Computed values

[r2SCAN] wurtzite ZnO (space group P6_3mc), substitutional Ge on the Zn site, charge +2 (remark: such values missed their lab check, which had only other elements): initial-state Zn 2p core-level shift (CLS) in binding energy vs. pristine bulk, mean over 12 atoms 3.3 Å from the defect centre = 1.05 eV